Simulation summary

Sc8Ge3BiTe4 (space group R-3m)
functional: DFT (r2SCAN)
volume: 24 Å³/atom

MnInPuCl6 (space group P-31c)
functional: r2SCAN+U
volume: 31 Å³/atom